Simulation summary

Crystal	Symmetry	Theory	Remark	Mixing energy relative to U4B3C5 and Ce4B3C5 in the Pmm2 structure [meV atom⁻¹]
orthorhombic B3C5Ce3U	Pmm2, orthorhombic	PBEsol	doubtful: the cell and its end members may not have kept one structure	20.45
orthorhombic B3C5CeU3	Pmm2, orthorhombic	SevenNet-0 (machine-learned potential)	doubtful: the cell and its end members may not have kept one structure	13.30